First-principles data

We ran r²SCAN on the (10-11) surface of CaAl3C2N in P63/mmc (remark: may be polar) and found that its surface energy σ is 1.7 J/m².
When the (100) surface of Sr23SiO24 in Cm is calculated with r²SCAN, the surface energy σ is 0.6 J/m².
We ran r²SCAN+rVV10 on the (210) surface of CuHgSeBr in Pmma and found that its surface energy σ is 0.4 J/m².
When the (110) surface of K2BiPaO6 in Fm-3m is calculated with r²SCAN, the surface energy σ is 1.1 J/m².
When the (0001) surface of Sc2Zr3Pb2B8 in P-6m2 is calculated with r²SCAN, the surface energy σ is 0.4 J/m².
When the (001) surface of Ba5Cr2O7 in Immm is calculated with r²SCAN, the surface energy σ is 0.5 J/m².
When the (10-12) surface of Ta2Co3Al in P63/mmc is calculated with r²SCAN, the surface energy σ is 2.8 J/m².
We ran r²SCAN on the (021) surface of BaCu6Si2 in Cmcm and found that its surface energy σ is 1.1 J/m².
We ran r²SCAN on the (100) surface of Sc13Ru7IrPt6Si in P1 and found that its surface energy σ is 2.0 J/m².
We ran r²SCAN on the (191) surface of Ta2Os5Ga2 in Cmcm and found that its surface energy σ is 2.4 J/m².
When the (11-20) surface of Mg3Zr2Bi3 in P63/mcm is calculated with r²SCAN+rVV10, the surface energy σ is 0.5 J/m².
We ran r²SCAN on the (141) surface of Nb3Rh2B4 in Immm and found that its surface energy σ is 2.5 J/m².
We ran r²SCAN+rVV10 on the (10-11) surface of skutterudite Sn3Ir2Te3 in R-3 and found that its surface energy σ is 1.0 J/m².
We ran r²SCAN on the (310) surface of TaNb in Cmmm and found that its surface energy σ is 2.6 J/m².
When the (100) surface of Sr2HfO4 in P42/ncm is calculated with r²SCAN, the surface energy σ is 1.1 J/m².
We ran r²SCAN on the (012) surface of Ru3Nb5O16 in P1 and found that its surface energy σ is 1.2 J/m².